| formula | space group | system | method | remark | result |
|---|---|---|---|---|---|
| TiMoS2Se2 | P3m1 | neutral V_Ti, supercell of 24 atoms | DFT-LDA | doubtful: the cell, or its vacuum, may be too small for this result | near-Fermi-level density of states (DOS, window half-width ≈ 0.4 eV) 0.098 states/eV per atom |
| PbSnSe2 | R-3m | (11-20) surface, 4.3 Å film | DFT-LDA | - | CBM depth below vacuum 3.71 eV |